First-principles data

formula; space group; case; method; Ir quadrupole splitting [mm/s]; Ir-site V_zz [×10²¹ V/m²]; η_Q(Ir)
lanthanum iridium palladium phosphide (LaIrPdP2); P4/nmm; 193Ir Mössbauer spectrum; r2SCAN; -1.13; -7.35; 0.00
Y-Ir-Cu compound YIr3Cu2; P6/mmm; 193Ir Mössbauer spectrum; r2SCAN; -3.69; -23.9; 0.11